DFT results

* 4H-SiC [P63mc], started as P63mc: DFT-PBE calculated smallest direct gap 3.363 eV [observed: SiC (3C, F-43m): smallest direct gap 6.0 eV (298 K)]
* ordered Ga0.4Al0.6P [I-4m2], at 3 GPa: DFT-HSE06 calculated smallest direct gap 2.287 eV
* SiGeC2 [P-6m2], -2.25% biaxial strain in the (10-10) plane, other dimensions held: DFT-HSE06 calculated smallest direct gap 2.200 eV
* rock-salt magnesium oxide, -1.5% uniaxial strain along [111]: PBEsol+D3(BJ) calculated smallest direct gap 4.691 eV [observed: unstrained MgO (Fm-3m): band gap 7.8 eV (direct)]
* hexagonal sodium antimonide, at 8 GPa: GW (G₀W₀@PBE) calculated smallest direct gap 1.872 eV [observed: Na3Sb (hexagonal, P63/mmc): band gap 1.1 eV (n-type photocathode)]
* ε-bismuth oxide, +0.5% biaxial strain in the (100) plane: HSE06@PBE calculated smallest direct gap 3.345 eV [observed: unstrained Bi2O3 (β, tetragonal, P-421c): band gap 2.58 eV]
* ZnSnS2 [P-6m2], at 1.5 GPa: DFT-PBE calculated smallest direct gap 0.227 eV
* Be2PI [P3m1]: LDA (VWN) calculated smallest direct gap 2.702 eV